{"compound": "O adlayer on a monolayer Rh film atop Os on the Ru(0001) substrate", "method": "the mean of r2SCAN and BEEF-vdW", "E_ads(O) at 1/4 ML [eV]": -1.83, "differential O chemisorption energy (1/4 → 1/2 ML) [eV]": -1.17, "adsorption energy E_ads of the O added between 1/2 and 1 ML [eV]": -0.366, "work function change at 1/4 ML [eV]": 0.87, "vertical vibrational frequency of oxygen at a coverage of 1/4 monolayer [cm-1]": 477, "energy to exchange the top two layers with adsorbed oxygen [eV atom⁻¹]": 0.082}
{"compound": "O/Mo(1 ML)/W/Mo(110) system subjected to +6% strain", "method": "PET-MAD (a learned potential)", "E_ads(O) at 1/4 ML [eV]": -4.91, "differential O chemisorption energy (1/4 → 1/2 ML) [eV]": -4.86, "adsorption energy E_ads of the O added between 1/2 and 1 ML [eV]": -4.32, "vertical vibrational frequency of oxygen at a coverage of 1/4 monolayer [cm-1]": 417}
{"compound": "oxygen on Ti(0001) at +2% strain", "method": "PET-MAD (a learned potential)", "E_ads(O) at 1/4 ML [eV]": -7.30, "differential O chemisorption energy (1/4 → 1/2 ML) [eV]": -7.17, "adsorption energy E_ads of the O added between 1/2 and 1 ML [eV]": -6.36, "vertical vibrational frequency of oxygen at a coverage of 1/4 monolayer [cm-1]": 490}
{"compound": "oxygen on Cu(111) at +5% strain", "method": "PET-MAD (a learned potential)", "E_ads(O) at 1/4 ML [eV]": -2.94, "differential O chemisorption energy (1/4 → 1/2 ML) [eV]": -1.82, "adsorption energy E_ads of the O added between 1/2 and 1 ML [eV]": -0.109, "vertical vibrational frequency of oxygen at a coverage of 1/4 monolayer [cm-1]": 411}
{"compound": "O/Re(1 ML)/Ir/Re(0001) system subjected to -1% strain", "method": "the mean of r2SCAN and BEEF-vdW", "E_ads(O) at 1/4 ML [eV]": -3.49, "vertical vibrational frequency of oxygen at a coverage of 1/4 monolayer [cm-1]": 541, "energy to exchange the top two layers with adsorbed oxygen [eV atom⁻¹]": 0.59}
{"compound": "-2%-strained iridium (111) surface with adsorbed O atoms", "method": "BEEF-vdW (VASP, free layers: 2, k points: 12, layers: 6)", "E_ads(O) at 1/4 ML [eV]": -1.47, "differential O chemisorption energy (1/4 → 1/2 ML) [eV]": -1.09, "adsorption energy E_ads of the O added between 1/2 and 1 ML [eV]": 0.0305, "work function change at 1/4 ML [eV]": 0.29, "vertical vibrational frequency of oxygen at a coverage of 1/4 monolayer [cm-1]": 499}
{"compound": "-4%-strained palladium (111) surface with adsorbed O atoms", "method": "PET-MAD (a learned potential)", "E_ads(O) at 1/4 ML [eV]": -1.97, "differential O chemisorption energy (1/4 → 1/2 ML) [eV]": -1.15, "adsorption energy E_ads of the O added between 1/2 and 1 ML [eV]": 0.428, "vertical vibrational frequency of oxygen at a coverage of 1/4 monolayer [cm-1]": 495}
{"compound": "O/Cu(1 ML)/Pt/Cu(111) system subjected to +9% strain", "method": "PET-MAD (a learned potential)", "E_ads(O) at 1/4 ML [eV]": -3.08, "differential O chemisorption energy (1/4 → 1/2 ML) [eV]": -2.06, "adsorption energy E_ads of the O added between 1/2 and 1 ML [eV]": -0.64, "vertical vibrational frequency of oxygen at a coverage of 1/4 monolayer [cm-1]": 405}
{"compound": "+2%-strained cobalt (0001) surface with adsorbed O atoms", "method": "BEEF-vdW (VASP, free layers: 2, k points: 12, layers: 4)", "E_ads(O) at 1/4 ML [eV]": -2.53, "differential O chemisorption energy (1/4 → 1/2 ML) [eV]": -1.71, "adsorption energy E_ads of the O added between 1/2 and 1 ML [eV]": -0.896, "vertical vibrational frequency of oxygen at a coverage of 1/4 monolayer [cm-1]": 461}
{"compound": "O on Li(110)", "method": "PET-MAD (a learned potential)", "E_ads(O) at 1/4 ML [eV]": -6.21, "differential O chemisorption energy (1/4 → 1/2 ML) [eV]": -5.81, "adsorption energy E_ads of the O added between 1/2 and 1 ML [eV]": -5.95, "vertical vibrational frequency of oxygen at a coverage of 1/4 monolayer [cm-1]": 298}
{"compound": "+5%-strained niobium (110) surface with adsorbed O atoms", "method": "BEEF-vdW (Quantum ESPRESSO)", "E_ads(O) at 1/4 ML [eV]": -5.13, "work function change at 1/4 ML [eV]": -0.14}
{"compound": "-3%-strained scandium (0001) surface with adsorbed O atoms", "method": "PET-MAD (a learned potential)", "E_ads(O) at 1/4 ML [eV]": -7.51, "differential O chemisorption energy (1/4 → 1/2 ML) [eV]": -7.14, "adsorption energy E_ads of the O added between 1/2 and 1 ML [eV]": -7.14, "vertical vibrational frequency of oxygen at a coverage of 1/4 monolayer [cm-1]": 414}
{"compound": "O/Os(1 ML)/Ir/Os(0001) system subjected to +4% strain", "method": "HSE06 (our DFT code)", "E_ads(O) at 1/4 ML [eV]": -3.11, "differential O chemisorption energy (1/4 → 1/2 ML) [eV]": -2.35, "work function change at 1/4 ML [eV]": -0.08}
{"compound": "oxygen on Ag(111) at +5% strain", "method": "r2SCAN (our DFT code, free layers: 2, k points: 12, layers: 4)", "E_ads(O) at 1/4 ML [eV]": -0.764, "work function change at 1/4 ML [eV]": 1}
{"compound": "O on Pt(111)", "method": "PET-MAD (a learned potential)", "E_ads(O) at 1/4 ML [eV]": -2.10, "differential O chemisorption energy (1/4 → 1/2 ML) [eV]": -1.42, "adsorption energy E_ads of the O added between 1/2 and 1 ML [eV]": -0.262, "vertical vibrational frequency of oxygen at a coverage of 1/4 monolayer [cm-1]": 453}
{"compound": "oxygen on -4.9%-strained Re_ML/Ir/Pd(111)", "method": "the mean of r2SCAN and BEEF-vdW", "E_ads(O) at 1/4 ML [eV]": -3.07, "differential O chemisorption energy (1/4 → 1/2 ML) [eV]": -2.99, "adsorption energy E_ads of the O added between 1/2 and 1 ML [eV]": -2.71, "work function change at 1/4 ML [eV]": 0.06, "vertical vibrational frequency of oxygen at a coverage of 1/4 monolayer [cm-1]": 569, "energy to exchange the top two layers with adsorbed oxygen [eV atom⁻¹]": 0.62}
{"compound": "O/Al(1 ML)/Ti/Al(111) system subjected to +7% strain", "method": "PET-MAD (a learned potential)", "E_ads(O) at 1/4 ML [eV]": -5.48, "differential O chemisorption energy (1/4 → 1/2 ML) [eV]": -5.80, "adsorption energy E_ads of the O added between 1/2 and 1 ML [eV]": -6.32, "vertical vibrational frequency of oxygen at a coverage of 1/4 monolayer [cm-1]": 273}
{"compound": "oxygen on Hf(0001) at -2.5% strain", "method": "the mean of r2SCAN and BEEF-vdW", "E_ads(O) at 1/4 ML [eV]": -6.14, "differential O chemisorption energy (1/4 → 1/2 ML) [eV]": -5.91, "adsorption energy E_ads of the O added between 1/2 and 1 ML [eV]": -5.15, "vertical vibrational frequency of oxygen at a coverage of 1/4 monolayer [cm-1]": 444, "energy to exchange the top two layers with adsorbed oxygen [eV atom⁻¹]": 0.00}
{"compound": "oxygen on +8.2%-strained Mg_ML/Pd/Pt(111)", "method": "r2SCAN (VASP)", "E_ads(O) at 1/4 ML [eV]": -4.04, "differential O chemisorption energy (1/4 → 1/2 ML) [eV]": -3.87, "adsorption energy E_ads of the O added between 1/2 and 1 ML [eV]": -2.98, "vertical vibrational frequency of oxygen at a coverage of 1/4 monolayer [cm-1]": 353}
{"compound": "O_ads on Ir(111) covered with one monolayer of Rh (strain = +2%)", "method": "the mean of r2SCAN and BEEF-vdW", "E_ads(O) at 1/4 ML [eV]": -2.05, "work function change at 1/4 ML [eV]": 0.41, "energy to exchange the top two layers with adsorbed oxygen [eV atom⁻¹]": 0.18}
{"compound": "oxygen on Mo(110) at -3% strain", "method": "the mean of r2SCAN and BEEF-vdW", "E_ads(O) at 1/4 ML [eV]": -4.18, "differential O chemisorption energy (1/4 → 1/2 ML) [eV]": -3.80, "work function change at 1/4 ML [eV]": 0.06, "vertical vibrational frequency of oxygen at a coverage of 1/4 monolayer [cm-1]": 506, "energy to exchange the top two layers with adsorbed oxygen [eV atom⁻¹]": 0.00}
{"compound": "oxygen on +3%-strained Cu_ML/Rh/Ru(0001)", "method": "PET-MAD (a learned potential)", "E_ads(O) at 1/4 ML [eV]": -3.06, "differential O chemisorption energy (1/4 → 1/2 ML) [eV]": -2.18, "adsorption energy E_ads of the O added between 1/2 and 1 ML [eV]": -0.771, "vertical vibrational frequency of oxygen at a coverage of 1/4 monolayer [cm-1]": 351}
{"compound": "O_ads on Ni(111) covered with one monolayer of Fe (strain = +3%)", "method": "RPA (VASP)", "E_ads(O) at 1/4 ML [eV]": -3.14}
{"compound": "+0.8%-strained zirconium (0001) surface with adsorbed O atoms", "method": "the mean of r2SCAN and BEEF-vdW", "E_ads(O) at 1/4 ML [eV]": -6.07, "work function change at 1/4 ML [eV]": -0.18, "energy to exchange the top two layers with adsorbed oxygen [eV atom⁻¹]": 0.00}